DFT results

Mg9Bi8 [R3m]; r2SCAN+rVV10; mass density: 6.35 g/cc; decomposition energy (negative if stable): 50 meV per atom; atomisation energy per atom: 2.38 eV per atom
UCu2Ge2 [I4/mmm]; DFT (r2SCAN); V/N: 17.1 A^3/atom
LiUOsO6 [P-31c]; r2SCAN+U; magnetization M: 0.00 μB per atom
hexagonal I₄PtSr₃ [#176]; r2SCAN+rVV10; magnetization M: 0.00 μB per atom
MgHgSiTe4 [I-4]; DFT (r2SCAN); magnetization M: 0.00 μB per atom
Li3RuO4 [I-43m]; DFT (r2SCAN); mass density: 4.36 g/cc; decomposition energy (negative if stable): 12 meV per atom; atomisation energy per atom: 4.60 eV per atom
tetragonal vanadium beryllide [#139]; r2SCAN+rVV10; magnetization M: 0.00 μB per atom
tetragonal Na₂S₂Zn [#132]; hybrid DFT (HSE06); enthalpy of formation: -1.04 eV per atom
ZrSiO4 [I41/amd]; r2SCAN+rVV10; mass density: 4.66 g/cc; decomposition energy (negative if stable): -51 meV per atom; atomisation energy per atom: 7.18 eV per atom [experiment: density = 4500 kg/m³ (zircon)]
tetragonal CsI₅La₂ [#127]; HSE06+D3; computed energy band gap: 0.64 eV
tetragonal Ca₃La₃Sb₄ [#129]; DFT (r2SCAN); mass density: 5.11 g/cc; atomisation energy per atom: 4.07 eV per atom; DOS(E_F): 0.249 per eV per atom
hexagonal BC₃N₃Na₂ [#189]; DFT (r2SCAN); enthalpy of formation: -0.18 eV per atom
HgPdCl4 [P-421m]; r2SCAN+rVV10; mass density: 4.79 g/cc; decomposition energy (negative if stable): 57 meV per atom; atomisation energy per atom: 2.46 eV per atom
triclinic chromium(II,III) fluoride [#2]; DFT-PBE; mass density: 3.25 g/cc; decomposition energy (negative if stable): 37 meV per atom; atomisation energy per atom: 4.49 eV per atom
orthorhombic BeNiP [#62]; DFT (r2SCAN); enthalpy of formation: -0.36 eV per atom
rhombohedral CuKS [#155]; r2SCAN+rVV10; magnetization M: 0.00 μB per atom
TlCuZrSe3 [Cmcm]; DFT (r2SCAN); V/N: 24.1 A^3/atom
NaY2CuSn2 [P3m1]; DFT-PBEsol; computed energy band gap: 0.00 eV
rhombohedral sodium manganese trichloride [#161]; r2SCAN+U+rVV10; magnetization M: 0.00 μB per atom
Mn4FeCo10Ge5 [I4/m]; DFT (r2SCAN); enthalpy of formation: -0.27 eV per atom
orthorhombic thallium(I) orthovanadate [#44]; hybrid DFT (HSE06); computed direct band gap: 3.58 eV
Cu2AlBSe4 [Pc]; DFT (r2SCAN); V/N: 19.2 A^3/atom
orthorhombic GaGeY₃ [#26]; DFT (r2SCAN); magnetization M: 0.00 μB per atom
trigonal CdHfN₂ [#156]; DFT (r2SCAN); magnetization M: 0.00 μB per atom
orthorhombic ordered SmMg₃.₂₅Cd₀.₇₅Ni [#65]; DFT (r2SCAN) (remark: 4f levels left out); computed energy band gap: 0.00 eV
orthorhombic BBa₂InSe₅ [#26]; DFT (r2SCAN); enthalpy of formation: -1.36 eV per atom
tetragonal Cl₆CuFeK₂ [#83]; r2SCAN+U+rVV10; computed energy band gap: 0.00 eV
trigonal Ge₅Sb₂Te₅ [#156]; r2SCAN+D4; enthalpy of formation: 0.02 eV per atom
trigonal CaGa₂Ge₂ [#164]; DFT (r2SCAN); enthalpy of formation: -0.37 eV per atom
hexagonal Fe₃Ge₂Zn [#191]; DFT (r2SCAN); magnetization M: 0.00 μB per atom
Mg2MnH7 [Fmm2]; DFT-PBE; magnetization M: 0.00 μB per atom
hexagonal Bi₂Ge₂Te₅; hybrid DFT (HSE06); computed energy band gap: 0.00 eV